Simulation summary

r²SCAN+rVV10 with HSE06 band edges run on P4̄m2 InGaP₂(100) [zincblende (110)] with a P4₂/mnm GeO₂(110) overlayer finished: valence band step from InGaP₂ to GeO₂ = -2.07 eV, conduction band step from InGaP₂ to GeO₂ = -0.0967 eV
r²SCAN+rVV10 with HSE06 band edges run on P4/mmm K2PdCl4(001) on P21/c TaON(100) finished: valence band step from TaON to K₂PdCl₄ = 1.61 eV, conduction band step from TaON to K₂PdCl₄ = 1.58 eV
r²SCAN+rVV10 with HSE06 band edges run on F-43m BeSe(110) on P2/c GdTaO4(001) (remark: 4f levels left out) finished: valence band step from GdTaO₄ to BeSe = 2.53 eV, conduction band step from GdTaO₄ to BeSe = 0.262 eV
r²SCAN+rVV10 with HSE06 band edges run on Fm-3m SrO(100) on P2/c ScNbO4(110) finished: valence band step from ScNbO₄ to SrO = 2.13 eV, conduction band step from ScNbO₄ to SrO = 1.77 eV
r²SCAN+rVV10 with HSE06 band edges run on Pmc2₁ AlGaN₂(100) [wurtzite (11-20)] with a F4̄3m AlAs(110) overlayer finished: valence band step from AlGaN₂ to AlAs = 1.54 eV, conduction band step from AlGaN₂ to AlAs = -0.868 eV
r²SCAN+rVV10 with HSE06 band edges run on Cmc21 K2Se3(010) on I41/a BaMoO4(112) finished: valence band step from BaMoO₄ to K₂Se₃ = 3.09 eV, conduction band step from BaMoO₄ to K₂Se₃ = -0.949 eV
r²SCAN+rVV10 with HSE06 band edges run on F4̄3m GaAs(100) with a P4/nmm PrOCl(001) overlayer (remark: 4f levels left out) finished: valence band step from GaAs to PrOCl = -3.20 eV, conduction band step from GaAs to PrOCl = 1.39 eV
r²SCAN+rVV10 with HSE06 band edges run on P3̄m1 Ho₂O₂Se(0001) with an I4̄2d MgGeP₂(110) overlayer (remark: 4f levels left out) finished: valence band step from Ho₂O₂Se to MgGeP₂ = 0.111 eV, conduction band step from Ho₂O₂Se to MgGeP₂ = -0.767 eV
r²SCAN+rVV10 with HSE06 band edges run on I4̄2d CuAlS₂(110) with a Fm3̄m CaTe(100) overlayer finished: valence band step from CuAlS₂ to CaTe = 0.663 eV, conduction band step from CuAlS₂ to CaTe = -0.448 eV
r²SCAN+rVV10 with HSE06 band edges run on Fd3̄m Si(110) with a Pnma CaZrO₃(010) overlayer finished: valence band step from Si to CaZrO₃ = -3.72 eV, conduction band step from Si to CaZrO₃ = 0.802 eV
r²SCAN+rVV10 with HSE06 band edges run on P6₃/mmc WS₂(0001) with a P4/nmm LaCuOSe(102) overlayer finished: valence band step from WS₂ to LaCuOSe = 0.671 eV, conduction band step from WS₂ to LaCuOSe = 1.79 eV
r²SCAN+rVV10 with HSE06 band edges run on P21/m ZrSe3(001) on I-42d CuInS2(110) finished: valence band step from CuInS₂ to ZrSe₃ = -0.306 eV, conduction band step from CuInS₂ to ZrSe₃ = -0.548 eV